Formula & Space group & Case & Theory & Remark & ΔE$_{sub}$ [eV] \\
\hline
Ge5Si & P21 & Al substituting for Ge (site 2 of 5), 1 in 20 & DFT-PBEsol & - & 0.44 \\
Cu$_{3}$N & Pm-3m & germanium-on-nitrogen substitution ($\mathrm{Ge_{N}}$), 1 in every 8 substituted & DFT (LDA) & doubtful: it includes the strain energy of another functional's geometry & 1.72 \\
WMg$_{3}$O$_{6}$ & R-3 & tantalum-on-tungsten substitution ($\mathrm{Ta_{W}}$) (site 1 of 2), 1 in every 4 substituted & DFT-r2SCAN & - & 0.11 \\
Ga$_{5}$RuHf & P4/mmm & titanium-on-hafnium substitution ($\mathrm{Ti_{Hf}}$), 1 in every 4 substituted & DFT-r2SCAN & - & 0.32 \\
TaSn2 & I4/mcm & Al substituting for Sn, 1 in 16 & DFT-r2SCAN & - & 0.04 \\
Sn$_{2}$Sr & P-3m1 & arsenic-on-tin substitution ($\mathrm{As_{Sn}}$), 1 in every 18 substituted & r2SCAN+SOC & doubtful: it includes the strain energy of another functional's geometry & 0.23 \\
1T-TiSe$_{2}$ & - & manganese-on-titanium substitution ($\mathrm{Mn_{Ti}}$), 1 in every 9 substituted & MACE-MPA-0 (machine-learned potential) & doubtful: it includes the strain energy of another functional's geometry & 2.04 \\
Sn$_{3}$Ta$_{2}$Se$_{10}$ & P-1 & indium-on-tin substitution ($\mathrm{In_{Sn}}$) (site 1 of 2), 1 in every 6 substituted & BEEF-vdW & doubtful: it includes the strain energy of another functional's geometry & 0.09 \\
Rh$_{2}$Mg & Fd-3m & indium-on-magnesium substitution ($\mathrm{In_{Mg}}$), 1 in every 8 substituted & DFT-HSE06 & - & 0.31 \\
Mo$_{3}$Ti$_{2}$Si$_{3}$ & C2/c & silver-on-titanium substitution ($\mathrm{Ag_{Ti}}$), 1 in every 8 substituted & DFT-PBEsol & - & 2.57 \\
YIrAl4Si2 & P4/mmm & Ge substituting for Al, 1 in 16 & OFR2 & doubtful: it includes the strain energy of another functional's geometry & 0.98 \\
Al$_{4}$Ga$_{3}$P$_{4}$As$_{3}$ & R3m & sulfur-on-phosphorus substitution ($\mathrm{S_{P}}$) (site 2 of 4), 1 in every 12 substituted & DFT-PBEsol & - & 0.34 \\